[LDA] VWGeSi3 (P4mm): density of electronic states g(E) within roughly 0.4 eV on either side of the Fermi level = 0.324 states/eV per atom
[PBEsol] Sr2Pd3GaGe4 (C222), Ca substituting for Sr, 1 in 6: density of electronic states g(E) within roughly 0.4 eV on either side of the Fermi level = 0.422 states/eV per atom
[r2SCAN+rVV10] Ir4Pt4Cu3Ni3 (P1): density of electronic states g(E) within roughly 0.4 eV on either side of the Fermi level = 1.159 states/eV per atom
[vdW-DF-cx] Sr2MgCu3As4 (P-4m2, #115), P(As) center (site 2 of 3), 1 out of 16: density of electronic states g(E) within roughly 0.4 eV on either side of the Fermi level = 0.178 states/eV per atom
[HSE06] V5Co (Cmmm, #65), neutral C(i) center, 36 atoms/cell: density of electronic states g(E) within roughly 0.4 eV on either side of the Fermi level = 0.654 states/eV per atom
[LDA] HfWN2 (P-6), Mo substituting for W (3-fold site), 16.7% Mo: density of electronic states g(E) within roughly 0.4 eV on either side of the Fermi level = 0.167 states/eV per atom
[r2SCAN+SOC] AgAuSn (F-43m): density of electronic states g(E) within roughly 0.4 eV on either side of the Fermi level = 0.369 states/eV per atom
[PBEsol] ordered In0.75Ga0.25P0.5Sb0.5 (R3m, #160), neutral In(Ga) center, 32 atoms/cell: density of electronic states g(E) within roughly 0.4 eV on either side of the Fermi level = 0.052 states/eV per atom
[r2SCAN] Nb2Mo2S5Se3 (P1), Sb substituting for Se (site 1 of 3), 1 in 6: density of electronic states g(E) within roughly 0.4 eV on either side of the Fermi level = 0.524 states/eV per atom
[PBEsol] Ba2CuTeO6 (I4/mmm, #139), neutral V(O) center (5-fold site), 30 atoms/cell: density of electronic states g(E) within roughly 0.4 eV on either side of the Fermi level = 0.179 states/eV per atom, near-E_F spin polarization = -28.47 %, total magnetic moment per cell = 1.438 μB, largest on-site spin moment = 0.423 μB
[LDA] CoGa5 (I4/mcm, #140), Cd(Ga) center (2-fold site), 1 out of 20: density of electronic states g(E) within roughly 0.4 eV on either side of the Fermi level = 0.439 states/eV per atom
[r2SCAN] YRh4NiGa2 (P4/mmm, #123), neutral Y(Ga) center (8-fold site), 32 atoms/cell: density of electronic states g(E) within roughly 0.4 eV on either side of the Fermi level = 0.522 states/eV per atom, near-E_F spin polarization = -42.04 %, total magnetic moment per cell = 6.369 μB, largest on-site spin moment = 0.981 μB
[TPSS] A15 Cr3Rh: density of electronic states g(E) within roughly 0.4 eV on either side of the Fermi level = 1.451 states/eV per atom
[PBEsol] Fe2AlGe (Fm-3m): density of electronic states g(E) within roughly 0.4 eV on either side of the Fermi level = 0.873 states/eV per atom, largest on-site spin moment = 0.000 μB
[r2SCAN] Ca6Al2O (C2/m, #12): density of electronic states g(E) within roughly 0.4 eV on either side of the Fermi level = 0.710 states/eV per atom
[HSE06] CoSi (C2/m, #12): density of electronic states g(E) within roughly 0.4 eV on either side of the Fermi level = 0.297 states/eV per atom
[BEEF-vdW] Ni2CuAl5 (R3m, #160), neutral V(Ni) center (12-fold site), 32 atoms/cell: density of electronic states g(E) within roughly 0.4 eV on either side of the Fermi level = 0.412 states/eV per atom
[r2SCAN] TaNbCN (P3m1, #156), Sb(Ta) center (next to 6 C), 1 out of 12: density of electronic states g(E) within roughly 0.4 eV on either side of the Fermi level = 0.363 states/eV per atom
[HISS] B2 VRu (Pm-3m, #221), W(V) center, 1 out of 16: density of electronic states g(E) within roughly 0.4 eV on either side of the Fermi level = 0.637 states/eV per atom
[HSE06+D3(BJ)] ScHfTe4 (P2/m, #10), Ti(Hf) center, 1 out of 4: density of electronic states g(E) within roughly 0.4 eV on either side of the Fermi level = 0.284 states/eV per atom
[HSE06] Sc6PtSn2 (P31m, #157): density of electronic states g(E) within roughly 0.4 eV on either side of the Fermi level = 0.820 states/eV per atom
[optB88-vdW] WSi7GeC7 (Cm, #8), large pair separation: density of electronic states g(E) within roughly 0.4 eV on either side of the Fermi level = 0.198 states/eV per atom
[HSE03] NiAl3 (Pnma, #62), Fe(Al) center (3-fold site), 4.17% Fe doping: density of electronic states g(E) within roughly 0.4 eV on either side of the Fermi level = 0.273 states/eV per atom, near-E_F spin polarization = -1.55 %, total magnetic moment per cell = 2.825 μB, largest on-site spin moment = 2.897 μB
[WC] ordered Ca4As2.5P0.5 (I-4, #82), neutral V(Ca) center (site 2 of 2), 28 atoms/cell: density of electronic states g(E) within roughly 0.4 eV on either side of the Fermi level = 0.226 states/eV per atom
[HISS] Y2Sc2CSb2 (I4/mmm, #139): density of electronic states g(E) within roughly 0.4 eV on either side of the Fermi level = 0.597 states/eV per atom
[HSE06] MgZr6Bi2 (P31m, #157), neutral Mg(Zr) center (12-fold site), 27 atoms/cell: density of electronic states g(E) within roughly 0.4 eV on either side of the Fermi level = 0.539 states/eV per atom
[rev-vdW-DF2] NbWS4 (P1, #1), neutral V(W) center, 36 atoms/cell: density of electronic states g(E) within roughly 0.4 eV on either side of the Fermi level = 0.525 states/eV per atom
[v2-sregTM] D03 Mn3Si, Ir(Mn) center (next to 8 Mn), 16.7% Ir doping: density of electronic states g(E) within roughly 0.4 eV on either side of the Fermi level = 0.689 states/eV per atom, near-E_F spin polarization = -10.72 %, total magnetic moment per cell = 7.932 μB, largest on-site spin moment = 1.887 μB
[r2SCAN+SOC] Sr2LaCu9 (C2/m, #12), Li(Cu) center (site 3 of 3), 1 out of 27: density of electronic states g(E) within roughly 0.4 eV on either side of the Fermi level = 0.505 states/eV per atom
[r2SCAN] Hf2TaC2N (P3m1, #156), neutral N(C) center (next to 3 Hf and 3 Ta), 54 atoms/cell: density of electronic states g(E) within roughly 0.4 eV on either side of the Fermi level = 0.252 states/eV per atom
[HSE06] Ni2AuInSb (P3m1), neutral Ni interstitial, 45-atom cell: density of electronic states g(E) within roughly 0.4 eV on either side of the Fermi level = 0.321 states/eV per atom
[r2SCAN] CoNi6Cu (P4/mmm, #123), Ag(Ni) center (next to 4 Co and 8 Ni), 1 out of 24: density of electronic states g(E) within roughly 0.4 eV on either side of the Fermi level = 1.014 states/eV per atom, near-E_F spin polarization = -70.79 %, total magnetic moment per cell = 22.95 μB, largest on-site spin moment = 2.108 μB